HSE06 on r2SCAN geometries predicts that a Ga atom (bonded to 4 O; 2.81 Å from the defect) at an O vacancy holding one H (charge -1; as H on metal; the missing O was bonded to 2 Ga and 1 Zn; nearest metals Ga at 1.6 Å, Zn at 1.6 Å, Ga at 1.9 Å, Zn at 3.6 Å and Ga at 3.8 Å) in InGaZnO₄ in the amorphous phase (remark: such values missed their lab check; a learned potential made the glass; metals trap two of the electrons, and in HSE06 such forms are almost never as stable as charge +1; includes a lasting rearrangement of the glass) has a ⁷¹Ga quadrupolar coupling constant C_Q of -9.8 MHz. transition-state theory with Eckart tunneling on PBE0-D3(BJ)//ωB97X-D3(BJ) gives the gas-phase reaction Si(CH3)3(NHSi(CH3)3) + Si(OH)3(Si(OH)3) → Si(CH3)3(Si(OH)3) + Si(CH3)3(NHSi(OH)3) (second reactant: a molecular model of an oxygen vacancy, which is an Si-Si bond; surface modeled: silica) (remark: not checked against measurements) a decadic logarithm of the reaction rate constant in cm³ per molecule per second at 100 °C in the high-pressure limit of -34.7, a decadic logarithm of the reaction rate constant in cm³ per molecule per second at 200 °C in the high-pressure limit of -31.3, a decadic logarithm of the reaction rate constant in cm³ per molecule per second at 300 °C in the high-pressure limit of -29.2 and a decadic logarithm of the reaction rate constant in cm³ per molecule per second at 400 °C in the high-pressure limit of -27.6. hybrid DFT (HSE06) predicts that interstitial Cu inside the layer in free-standing monolayer InSe (remark: the same atoms are lower as another defect; such sites, shapes and spins missed their lab check) has a net spin polarization N_↑ − N_↓ in the +1 charge state of 0.0 μB, a separation between the Cu atom and its closest neighbour, Se, for q = +1 of 2.38 Å, a Bader charge of the Cu atom in charge state +1 of 0.15 e, a net spin polarization N_↑ − N_↓ in the -1 charge state of 0.0 μB, a separation between the Cu atom and its closest neighbour, Se, for q = -1 of 2.31 Å and a Bader charge of the Cu atom in charge state -1 of -0.04 e. a collision-limit estimate on ωB97M-V//PBE0-D3(BJ) gives the gas-phase reaction [BH2(NEt2)]2 → 2 BH2(NEt2) (remark: not checked against measurements) a log10 of the upper limit to the high-pressure-limit rate constant (s⁻¹) at 200 °C of 11.7. optB88-vdW//rev-vdW-DF2 gives an adlayer of atomic Si on Si-terminated MnP-type RhSi(011) (axes b < a < c) (1.58 nm² cell) (remark: not checked against measurements) an average formation energy per adsorbed species at 16.4 per square nanometre, relative to SiH₄ and H₂ in the gas phase of -0.13 eV and an average formation energy per adsorbed species at 17.7 per square nanometre, relative to SiH₄ and H₂ in the gas phase of -0.07 eV. r2SCAN ΔSCF on r2SCAN+rVV10 geometries predicts that a C atom (in C12H11Mo; bonded to H and 2 C, and to 2 Mo of the surface) of reacted Mo(C6H6)2 (split into C12H11Mo (on Mo) and H (on Mo)) on bare Mo(110) (coverage 0.89 per nm²) (remark: not checked against measurements; other products may be lower) has a core-level C 1s binding-energy shift (relative to C bonded to H, 2 C and Mo in gaseous Mo(C6H6)2, after adding the adsorbate-free surface's work function) of -0.88 eV, an initial-state part of the C 1s shift (relative to C bonded to H, 2 C and Mo in gaseous Mo(C6H6)2, after adding the adsorbate-free surface's work function) of 1.57 eV and a final-state (screening) part of the C 1s shift (relative to C bonded to H, 2 C and Mo in gaseous Mo(C6H6)2, after adding the adsorbate-free surface's work function) of -2.45 eV. r2SCAN with half a core hole predicts that an O atom (neighbours Zn at 2.01 Å (which has 4 O), Zn at 2.05 Å (4 O), In at 2.18 Å (6 O), In at 2.19 Å (6 O)) in amorphous In-Zn oxide (In:Zn = 1:1) (defect-free, quenched sample 1, 1 eV broadening, energy scale calibrated to ZnO's measured peak) (remark: not checked against measurements; a learned potential made the glass) has a X-ray absorption cross-section σ at O K-edge peak 1 of 3 of 0.91 Mb, an oxygen K-edge photoabsorption cross section at peak 2 of 3 of 1.15 Mb and a maximum cross-section of the 3rd of 3 peaks in the O K-edge absorption spectrum of 0.79 Mb. hybrid DFT (HSE06) predicts that interstitial O in amorphous In-Zn oxide (In:Zn = 5:1) (mean over sites) (remark: a learned potential made the glass; not checked against measurements, and a related check on crystals missed) has a transition level (0/2−) above Ev of 1.46 eV. ωB97M-V//ωB97X-D3(BJ) gives the gas-phase dissociative ionization e⁻ + SnH3(NHMe) → SnH2(NHMe)⁺ + H + 2 e⁻ (remark: not checked against measurements) a thermodynamic energy threshold E_thr at 0 K of 9.78 eV. ωB97M-V/SMD//B3LYP-D4 gives the intermediate in the aqueous cleavage of the B-O bond of [B(OH)3-OSiH3]⁻ (a cluster model of borosilicate glass) by water (3 further explicit waters, in pure water, dissociative path; at this point: with the bond broken and nothing in its place) an IAO partial charge of the central B of 0.96 e and an IAO charge on the leaving O of -1.03 e. CCSD(T)//ωB97X-D3(BJ) predicts that the gas-phase ion-pair formation e⁻ + Co(CO)2(NO) → Co(CO)2⁺ + NO⁻ + e⁻ (remark: not checked against measurements; some of this molecule's thresholds have a large triples correction) has a thermodynamic energy threshold E_thr at 0 K of 8.89 eV. HISS gives interstitial B in diamond cubic Si [Fd-3m] (net spin 0 μB at charge +1 and 1 μB at charge 0) (remark: one charge is never the lowest (negative U); such values missed their lab check) a vertical defect-to-conduction-band transition energy, initial charge 0 of 1.05 eV and a classical (Franck-Condon) emission energy for radiative hole capture at charge 0 of 0.36 eV. r2SCAN+rVV10 predicts that a free-standing (110) film of 8 cation layers cut from polar orthorhombic (Pca21) HfO2 (polar axis c, with 1 × (O added as a peroxide) on each face per 36 Å² cell) (remark: not checked against measurements) has a mean cation–anion bond length in cation layer 1 (numbered from the higher-vacuum-level side) of 2.095 Å, a mean cation–anion bond length in cation layer 2 (numbered from the higher-vacuum-level side) of 2.090 Å, a mean cation–anion bond length in cation layer 3 (numbered from the higher-vacuum-level side) of 2.131 Å, a mean cation–anion bond length in cation layer 4 (numbered from the higher-vacuum-level side) of 2.126 Å, a mean cation–anion bond length in cation layer 5 (numbered from the higher-vacuum-level side) of 2.124 Å and a mean cation–anion bond length in cation layer 6 (numbered from the higher-vacuum-level side) of 2.131 Å. ωB97M-V//ωB97X-D3(BJ) predicts that the product complex of the gas-phase ligand exchange MoO2Br2 + AlH3 → MoH(O)2Br + AlH2Br (singlet) (remark: not checked against measurements) has an enthalpy relative to the separated reactants at 298 K of -152.5 kJ/mol. DFT (r2SCAN) predicts that a pair made of a tin-on-silicon substitution and a missing oxygen atom in α-quartz silica (charge 0) has an avg. Bader charge (2 O sites, 3.4 Å from defect center) of -1.62 e, a net atomic charge from Bader analysis for one O atom 3.6 Å from the center of the defect of -1.62 e, an avg. Bader charge (2 Si sites, 3.7 Å from defect center) of 3.22 e and a net atomic charge from Bader analysis for one O atom 3.9 Å from the center of the defect of -1.62 e. r2SCAN-D4//ωB97X-D3(BJ) gives the gas-phase DEA reaction MoHCl + e⁻ → MoCl⁻ + H (remark: not checked against measurements; a ground state's spin is unsure) a thermodynamic energy threshold E_thr at 0 K of 1.26 eV. r2SCAN+rVV10 gives the etch step *AlBr + *Br → AlBr2(g) (the Al is an adatom, and takes Br from the terrace) on Al(111) with 3.6×10¹⁴ Br/cm² on its terrace (1.10 nm² cell) (remark: not checked against measurements; another form of the site takes a further ligand with no barrier) a surface reaction energy before product desorption of -0.44 eV. transition-state theory on HSE06-D3(BJ)//r2SCAN+rVV10 with a ωB97M-V cluster correction predicts that the reaction SiHCl3(g) → SiHCl2* + Cl* (dissociative adsorption) at the two atoms of one dimer (bare Si and bare Si) on hydrogen-covered Si₀.₂₅Ge₀.₇₅ (001) surface with 2×1 periodicity, apart from the reaction site (2.51 nm² cell) (remark: r2SCAN+rVV10 missed its lab check on barriers; one random arrangement of the alloy) has a base-10 logarithm of the per-site rate (s⁻¹, per free site) of barrier crossing from the gas at 1 Torr and 300 °C of 2.8, a base-10 logarithm of the per-site rate (s⁻¹, per free site) of barrier crossing from the gas at 1 Torr and 400 °C of 2.6, a base-10 logarithm of the per-site rate (s⁻¹, per free site) of barrier crossing from the gas at 1 Torr and 500 °C of 2.4, a log10 of the rate constant in s⁻¹ from the adsorbed state at 300 °C of 9.7, a log10 of the rate constant in s⁻¹ from the adsorbed state at 400 °C of 10.0 and a log10 of the rate constant in s⁻¹ from the adsorbed state at 500 °C of 10.3. hybrid DFT (HSE06) gives a pair made of a hydrogen interstitial defect and a hydrogen interstitial defect in disilicon dinitride oxide [No. 36] (in its lowest form at each charge) (remark: not checked against measurements) an algebraically smallest eigenvalue of Pij, the elastic dipole tensor, in the 0 charge state (positive if the crystal expands) of 3.4 eV, a middle principal value of the elastic dipole tensor Pij at q = 0 (positive = expands the crystal) of 3.9 eV and a maximum eigenvalue of the elastic dipole tensor Pij for q = 0 (positive = expansive) of 6.2 eV. harmonic transition-state theory on RPBE//rev-vdW-DF2 predicts that the reaction of adsorbed cyclo[C(C(C)(CH₃))CHCHC(CH)CHCH] with adsorbed O to adsorbed cyclo[C(C(C)(CH₃))CHCHC(C)CHCH] and OH on Ru(101̄1) has a log10 of the forward rate constant in s⁻¹ at 200 °C, per site at unit coverages of 0.2, a log10 of the forward rate constant in s⁻¹ at 300 °C, per site at unit coverages of 2.4, a log10 of the forward rate constant in s⁻¹ at 400 °C, per site at unit coverages of 4.0 and a common logarithm of the rate constant of the back reaction in s⁻¹ per site, at 300 °C and unit coverages of 5.4. DFT (r2SCAN) predicts that a vacancy of N next to a vacancy of Si in beta-Si3N4 [P63/m] (on the N site with 3 Si neighbours at a mean 1.73 Å, net spin 1 μB at charge 0 and 0 μB at charge -1, in a metastable form at charge -1) (remark: such values missed their lab check) has an E_rel (q = 0, from the q = -1 geometry) of 0.55 eV, a Huang–Rhys factor on the q = 0 potential energy surface, starting from the q = -1 structure of 9.0, an effective harmonic phonon energy of the q = 0 potential energy curve in the 0/-1 configuration coordinate diagram of 46 meV, an E_rel (q = -1, from the q = 0 geometry) of 0.70 eV, a Huang–Rhys factor on the q = -1 potential energy surface, starting from the q = 0 structure of 11 and an effective harmonic phonon energy of the q = -1 potential energy curve in the 0/-1 configuration coordinate diagram of 54 meV. PBE0-D3(BJ) gives the gas-phase reaction CrO2Br2 → CrO2Br + Br an enthalpy of bond dissociation at 298 K of 228.0 kJ/mol and an entropy change of the reaction at 298 K and 1 bar of 149 J/(mol K). r2SCAN+rVV10 predicts that the reaction O-H* + BCl3 → O-BCl2* + HCl (first ligand exchange) on m-ZrO₂(1̄11) surface hydroxylated with 4.5 bridge-bonded OH per nm² (1.33 nm² cell) (remark: not checked against measurements) has a reactant adsorption energy (negative if bound) of -2.32 eV and a reaction energy ΔE, separated reactants → separated products, at the most favorable site found of -2.38 eV. optB88-vdW//rev-vdW-DF2 predicts that SiO on the mixed nickel/silicon-terminated NiSi (111) surface (remark: the same calculation in rev-vdW-DF2 missed its lab check on binding energies) has an adsorption Gibbs free energy ΔG_ads(T, p) at T = 200 °C and p = 10 Pa, harmonic approximation of -1.63 eV, an adsorption Gibbs free energy ΔG_ads(T, p) at T = 300 °C and p = 10 Pa, harmonic approximation of -1.37 eV and an adsorption Gibbs free energy ΔG_ads(T, p) at T = 400 °C and p = 10 Pa, harmonic approximation of -1.11 eV.